Simulation summary

Within PBE, monoclinic SnZnGe2N4 in Cm, monoclinic (remark: doubtful: the gap is so narrow that the bands may be inverted) is found to have a directionally averaged hole effective mass (harmonic mean) of 0.766 m_e. tetragonal Pb2SrCl6 in I4/mmm, tetragonal was studied in LDA, where its directionally averaged hole effective mass (harmonic mean) equals 2.051 m_e. Within revPBE, orthorhombic BC2P in Pmm2, orthorhombic is found to have a directionally averaged hole effective mass (harmonic mean) of 0.247 m_e. monoclinic ZrTiO4 (zirconium titanate) in Pc, monoclinic was studied in PBEsol (remark: doubtful), where its directionally averaged hole effective mass (harmonic mean) equals 2.754 m_e. tetragonal ScYAl2N4 in P4/mmm, tetragonal was studied in r²SCAN, where its directionally averaged hole effective mass (harmonic mean) equals 0.335 m_e. Within r²SCAN, Hf2Zr2S3Se5 in P3m1 (+1% biaxial strain in the (0001) plane) is found to have a directionally averaged hole effective mass (harmonic mean) of 0.292 m_e. Within rev-vdW-DF2, tetragonal LiAgCl2 in I4_1/amd, tetragonal is found to have a directionally averaged hole effective mass (harmonic mean) of 0.618 m_e. Y2TaNbO8 in P2 (at 12 GPa) was studied in PBEsol, where its directionally averaged hole effective mass (harmonic mean) equals 1.807 m_e. wurtzite AlN in P63mc (-2% uniaxial strain along [0001]) was studied in PBEsol, where its directionally averaged hole effective mass (harmonic mean) equals 0.641 m_e, its total energy per atom referenced to zero strain equals 3.861 meV/atom and its stress along the uniaxial loading direction (positive for tension) equals -5.694 GPa. orthorhombic GeSiO4 in C222_1, orthorhombic (+2.4% shear strain between [010] and [100]) was studied in PBEsol, where its directionally averaged hole effective mass (harmonic mean) equals 2.671 m_e, its total energy per atom referenced to zero strain equals 0.632 meV/atom and its shear stress component equals 0.650 GPa. wurtzite AlSb in P63mc (-4.5% biaxial strain in the (0001) plane) was studied in PBEsol, where its directionally averaged hole effective mass (harmonic mean) equals 0.222 m_e, its total energy per atom referenced to zero strain equals 47.50 meV/atom and its mean in-plane stress σ∥ (positive = tensile) equals -6.049 GPa. Measurements on unstrained AlSb (F-43m) find a hole mass of 0.4 m_e. cubic NaI (sodium iodide) in Fm-3m, cubic (-1.5% uniaxial strain along [111]) was studied in PBE+D3, where its directionally averaged hole effective mass (harmonic mean) equals 0.793 m_e, its total energy per atom referenced to zero strain equals 0.432 meV/atom and its stress along the uniaxial loading direction (positive for tension) equals -0.279 GPa. Within PBEsol, trigonal Mg2CdZn3O6 in P3m1, trigonal (-2.4% biaxial strain in the (11-20) plane) is found to have a directionally averaged hole effective mass (harmonic mean) of 1.120 m_e, a total energy per atom referenced to zero strain of 11.31 meV/atom and a mean in-plane stress σ∥ (positive = tensile) of -7.604 GPa. monoclinic ZrHfSiO6 in P2, monoclinic (at 1 GPa) was studied in PBEsol (remark: doubtful), where its directionally averaged hole effective mass (harmonic mean) equals 2.454 m_e. Within r²SCAN+D3(BJ), tetragonal Y2ScInN4 in I-4m2, tetragonal (remark: doubtful) is found to have a directionally averaged hole effective mass (harmonic mean) of 0.447 m_e. Within PBEsol, rhombohedral BeZnS2 in R3m, rhombohedral (+3% biaxial strain in the (0001) plane) is found to have a directionally averaged hole effective mass (harmonic mean) of 0.621 m_e, a total energy per atom referenced to zero strain of 15.73 meV/atom and a mean in-plane stress σ∥ (positive = tensile) of 4.836 GPa.